DFT results

| Formula | Space group | Functional | Result |
|---|---|---|---|
| normal spinel dimagnesium titanate | - | DFT-r2SCAN | total magnetic moment per atom 0.00 μB per atom |
| A-site-ordered perovskite LaMn3Cr4O12 | - | r²SCAN+U | E_f -2.48 eV per atom |
| TmRhSn | P-62m | DFT-PBE | mass density 10.46 g cm⁻³; energy above the lowest-energy combination of other phases -125 meV per atom; density of states at the Fermi level 0.62 per eV per atom |
| LaHg2F7 | Immm | DFT-r2SCAN | mass density 8.12 g cm⁻³; energy above the lowest-energy combination of other phases 108 meV per atom; cohesion energy 3.76 eV per atom |
| lithium orthotitanate (Li4TiO4) | P-43m | DFT-HSE06 | total magnetic moment per atom 0.00 μB per atom |
| GeIBr2 | C2/m | DFT-HSE06 | calculated E_gap 2.88 eV |
| VReO6 | P1 | r²SCAN+rVV10 | K_0 51 GPa |
| VO(PO4) | P4/n | r²SCAN+rVV10 | total magnetic moment per atom 0.00 μB per atom |
| Gd2PdSe4 | I-42d | DFT-r2SCAN | mass density 6.35 g cm⁻³; energy above the lowest-energy combination of other phases 170 meV per atom; cohesion energy 4.65 eV per atom |
| YBiThO6 | P1 | DFT-r2SCAN | average volume per atom 13.5 A^3/atom |
| VNiPt | Cmcm | DFT-r2SCAN | E_f -0.41 eV per atom |
| dicesium sulfide (Cs2S) | P63/mmc | HSE06+D3 | calculated E_gap 3.01 eV |
| SrBeSiO4 | P63 | DFT-PBE | average volume per atom 12.4 A^3/atom |
| CdSnSeCl2 | Cmcm | derived from G0W0 with the Bethe-Salpeter equation (from r²SCAN) | calculated absolute difference between the optical band gap and 3.1 eV 0.28 eV |
| La2ThFeSb6 | C2 | DFT-r2SCAN | mass density 7.42 g cm⁻³; energy above the lowest-energy combination of other phases 42 meV per atom; cohesion energy 4.23 eV per atom; density of states at the Fermi level 0.29 per eV per atom |
| BaTe2O6 | Cmcm | DFT-PBE | E_f -1.50 eV per atom |